| Compound | Symmetry | System | Method | Remark | Result |
|---|---|---|---|---|---|
| solid C10H24B2N4 (SMILES CN(C)B(C#CB(N(C)C)N(C)C)N(C)C) | - | molecular crystal, space group P-1, 4 formula units per primitive cell | PBE0-D4//rev-vdW-DF2 | the same calculation in rev-vdW-DF2 missed its lab check on differences between like compounds | static sublimation energy (no vibrations) 102.5 kJ/mol; sublimation enthalpy at 298 K (estimated as the static energy minus 2RT) 97.6 kJ/mol; D4 dispersion part of the static sublimation energy 116.1 kJ/mol |
| Al3 Ni1 | Pnma, No. 62 | rearranged defect that replaces one Al with O | RPBE | not checked against measurements | formation energy relative to that of interstitial O next to a vacancy of Al, vacancy on the 8d Al site -0.48 eV |
| Ir1 O2 | P42/mnm, No. 136 | Be_Ir defect | r2SCAN meta-GGA | not checked against measurements | solution energy (against bulk Be and bulk Ir) -2.16 eV |
| YAG (Y3Al5O12) | Ia-3d, No. 230 | Fe_Y defect | HSE06 hybrid DFT | a charge may not be stable; the carriers may be the host's own; this method missed its lab check | lowest stable charge -2 e |